Simulation summary

ordered Ta1.75Nb0.25C (space group Pm, #6) by r²SCAN => mean separation ⟨d⟩ between niobium and its 3 closest neighbors 2.187 angstrom, mean separation ⟨d⟩ between tantalum and its 3 closest neighbors 2.187 angstrom
Hf5Nb4C6 (space group P1, #1) by GGA-PBEsol => mean separation ⟨d⟩ between niobium and its 3 closest neighbors 2.187 angstrom